Within RPBE//r²SCAN+rVV10, the reaction Si (adatom) + In (top layer) → Si (top layer) + In (adatom) (an adatom's exchange into the top layer) on clean InN(11-20) (1.40 nm² cell) (remark: not checked against measurements) is found to have a barrier height of 0.04 eV and a reverse activation energy of 2.35 eV.
Within rev-vdW-DF2//r²SCAN+rVV10, the reaction N-H* + SiMe3(NMe2) → N-SiMe3* + HNMe2 (SiMe3(NMe2) = (dimethylamino)trimethylsilane) on TiN(111) surface with 1 ML of NH at the lattice positions of the next N layer (surface cell area 0.93 nm²) (remark: r2SCAN+rVV10 missed its lab check on barriers) is found to have a reaction barrier from the adsorbed state of 2.47 eV and an apparent activation energy relative to the separated reactants of 1.89 eV.
The reaction MoHOBr2* + H2 → MoH2OBr* + HBr on Si(100)-(2×1), with one H on each dimer atom, carrying the product of MoO2Br2 → MoOBr2(H)* + O* (with what it took from the surface in brackets) (surface cell area 1.18 nm²) was studied in HSE06-D3(BJ)//r²SCAN+rVV10 (remark: not checked against measurements), where its reaction barrier from the adsorbed state equals 0.78 eV, its apparent activation energy relative to the separated reactants equals 0.69 eV, its energy of the adsorbed products relative to the separated reactants equals 0.21 eV, its ΔEr for non-interacting reactants going to non-interacting products equals 0.51 eV and its E_des of the gaseous product equals 0.30 eV.
The reaction O-H* + PH3 → O-PH2* + H2 on amorphous HfO2 surface with an OH density of 6.7 nm⁻² (surface cell area 1.19 nm²) was studied in r²SCAN+rVV10 (remark: this method missed its lab check on barriers; a lower path may exist; one patch of a glass that a learned potential made), where its reaction barrier from the adsorbed state equals 2.45 eV and its apparent activation energy relative to the separated reactants equals 1.86 eV.
The reaction N-H* + HfCl4 → N-HfCl3* + HCl (first ligand exchange) on AlN(10-10) fully covered by NH2 on the top Al sites and H on the top N sites, one per site (0.93 nm² supercell) was studied in RPBE//r²SCAN+rVV10 (remark: r2SCAN+rVV10 missed its lab check on barriers; other bonds change too), where its energy barrier measured from the adsorbed state equals 0.79 eV, its TS energy vs. separated reactants equals 0.34 eV, its backward barrier from an intermediate equals 0.54 eV and its ΔE‡_overall, largest rise from any state to a subsequent one, desorption step included equals 1.00 eV.
Within HSE06-D3(BJ)//r²SCAN+rVV10, the reaction GeCl4 → GeCl3* + Cl* (opening one of the surface's Si-O bonds) on dehydrated amorphous SiO2 with 1.4 free OH groups per nm² and strained, exposed Si atoms (surface cell area 1.45 nm²) (remark: r2SCAN+rVV10 missed its lab check on barriers; one patch of a glass that a learned potential made; the slab has a lower form) is found to have a reaction barrier from the adsorbed state of 0.61 eV and an apparent activation energy relative to the separated reactants of -0.11 eV.
Within HSE06-D3(BJ)//r²SCAN+rVV10 with a CCSD(T) cluster correction, the reaction H(g) + Cl* → HCl(g) (abstraction by a radical) at a surface Ge atom on Cl-covered Ge(111) (1.25 nm² cell) (remark: r2SCAN+rVV10 missed its lab check on barriers) is found to have an energy barrier measured from the adsorbed state of 0.21 eV, a TS energy vs. separated reactants of 0.20 eV, a reverse barrier height with respect to the products in their adsorbed state of 1.29 eV and a ΔE‡_overall, largest rise from any state to a subsequent one, desorption step included of 0.21 eV.
Within r²SCAN+rVV10, the reaction Mo(CO)6 → Mo(CO)5* + CO* on bare Mo(110) (1.12 nm² cell) (remark: this method missed its lab check on barriers; a higher saddle may lie on the way; the adsorbed molecule has a nearly broken bond) is found to have a reaction barrier from the adsorbed state of 0.04 eV.
The reaction Hf-N + NH3 → Hf-NH2 + H-N of one molecule with one Hf-N bond in Hf2Si2O5N2 (amorphous) (at the bond with the lowest TS energy found) was studied in r²SCAN+rVV10 (remark: barely checked against measurements; a learned potential made the glass; probably about 0.2 eV too low, to judge by coupled cluster on molecules; the search is unsure in glasses with a metal; the attacked bond doesn't fully break; a higher saddle may lie on the way; includes the molecule's move from another atom, where it may react more easily), where its activation energy relative to the molecule's lowest-energy state next to the bond equals 1.17 eV.
Within HSE06-D3(BJ)//r²SCAN+rVV10, the reaction PH3(g) → PH2* + H* (dissociative adsorption) at the two atoms of one dimer (bare As and bare As) on bare GaAs (001) slab with a c(4×4)β surface reconstruction (for the centre dimer of a block in a cell of 1.28 nm²) (remark: r2SCAN+rVV10 missed its lab check on barriers) is found to have an energy barrier measured from the adsorbed state of 2.02 eV, a TS energy vs. separated reactants of 1.62 eV and a max(Ej − Ei) over all states i and later states j of the reaction path of 2.02 eV.
The reaction N-AlMeCl* + NH3 → N-AlCl(NH2)* + CH4 (co-reactant's ligand exchange; following N-H* + AlMe2Cl → N-AlMeCl* + CH4; the grafted Al is bonded to one N and two NH2 of the surface) on β-Si3N4(0001) terminated with 6.0 NH2 and 6.0 NH groups per nm² (1.50 nm² supercell) was studied in RPBE//r²SCAN+rVV10 (remark: r2SCAN+rVV10 missed its lab check on barriers), where its energy barrier measured from the adsorbed state equals 1.39 eV, its TS energy vs. separated reactants equals 1.25 eV and its backward barrier from an intermediate equals 2.47 eV.
The reaction C3H9Si* + H2O → C3H10OSi + H* at a full inhibitor layer of (dimethylamino)trimethylsilane (bound by SiMe3(NMe2) + H* → SiC3H9* + C2H7N; 2.7 per nm²) on amorphous MoO3 with 4.1 OH/nm² (model of the native oxide on Mo) (surface cell area 1.46 nm²) was studied in ωB97M-V//r²SCAN+rVV10 (remark: r2SCAN+rVV10 missed its lab check on layers' densities and losses; an approximate top, which may be no true saddle; one patch of a glass that a learned potential made), where its reaction barrier from the adsorbed state equals 1.25 eV and its apparent activation energy relative to the separated reactants equals 0.85 eV.